When a neutral silicon vacancy (site 1 of 2) in kyanite (Al$_2$SiO$_5$) (32-atom supercell) is calculated with r2SCAN, the net spin magnetisation per cell is 4 μ_B.

We ran PBE+U on an oxygen-for-fluorine substitution (site 5 of 5) in monoclinic K$_4$CuAlF$_8$ in C2/m (O doping level: 12.5%) (remark: doubtful) and found that its net spin magnetisation per cell is 0.999 μ_B and its maximum local spin moment is 0.798 μ_B.

When K substituting for Ba in Ba2CaWO6 in I4/m (1 in 6) is calculated with r2SCAN, the net spin magnetisation per cell is 0.999 μ_B and the maximum local spin moment is 0.108 μ_B.

When a neutral magnesium-on-germanium antisite defect (site 2 of 2) in rhombohedral ordered Mg$_{0.5}$Zn$_{0.5}$GeO$_3$ in R3 (40-atom supercell) is calculated with PBEsol+U, the net spin magnetisation per cell is 2 μ_B and the maximum local spin moment is 0.181 μ_B.

When a neutral phosphorus vacancy (next to 1 Al, 1 Ga and 2 In) in monoclinic InGaAlP$_3$ in Cm (biaxially strained by +1.6% in the (100) plane (ordered-cell indices), supercell of 36 atoms) is calculated with r2SCAN (remark: doubtful), the net spin magnetisation per cell is 0.424 μ_B and the maximum local spin moment is 0.081 μ_B.

We ran PBEsol on a neutral Al vacancy in AlN in F-43m (32-atom cell) and found that its net spin magnetisation per cell is 3 μ_B and its maximum local spin moment is 0.422 μ_B.

We ran LDA on Co substituting for In in InGaS2 in P63mc (1 in 8) and found that its net spin magnetisation per cell is 2.009 μ_B and its maximum local spin moment is 1.641 μ_B.

When a silicon-for-phosphorus substitution (site 5 of 6) in trigonal In$_2$GaP$_3$ in P3m1 (Si doping level: 4.17%) is calculated with r2SCAN (remark: doubtful), the net spin magnetisation per cell is 0.333 μ_B and the maximum local spin moment is 0.037 μ_B.

When Pb substituting for Al in InAlSb2 in R3m (1 in 7) is calculated with HSE06, the net spin magnetisation per cell is 1 μ_B and the maximum local spin moment is 0.073 μ_B.

When a phosphorus-for-oxygen substitution in rhombohedral Li$_2$NbBiO$_6$ in R$\bar{3}$ (P doping level: 8.33%) is calculated with PBE (remark: doubtful), the net spin magnetisation per cell is 0.198 μ_B and the maximum local spin moment is 0.038 μ_B.

When Sn substituting for Fe in rhombohedral BiFeO3 in R3c (1 in 6) is calculated with revPBE (remark: doubtful: the moment doesn't fit the electron count, so bands are partly filled on this k-mesh), the net spin magnetisation per cell is 4.426 μ_B and the maximum local spin moment is 3.786 μ_B.

We ran PBE on a neutral arsenic vacancy in cristobalite-type BAsO$_4$ (30-atom supercell) and found that its net spin magnetisation per cell is 1 μ_B and its maximum local spin moment is 0.144 μ_B.